We ran a mean-field microkinetic model on RPBE//rev-vdW-DF2 (worse than guessing on published processes) on Rh growth on the Rh(111) surface by thermal ALD with Rh(EtCp)(cod)/CH3CH(CH3)OH cycles (doses: 10 Pa for 2 s then 100 Pa for 10 s, with 5 s purges, cod: 1,5-cyclooctadiene) (remark: this model missed its lab check; the model has no sink for the precursor's carbon, so any that stays limits growth; no growth of Rh; that may be false, as this functional puts deposition too far uphill) and found that its net Rh gain per ALD cycle at a substrate temperature of 100 °C is 0.00 atoms/nm², its net Rh gain per ALD cycle at a substrate temperature of 200 °C is 0.00 atoms/nm², its net Rh gain per ALD cycle at a substrate temperature of 300 °C is 0.00 atoms/nm² and its net Rh gain per ALD cycle at a substrate temperature of 400 °C is 0.00 atoms/nm².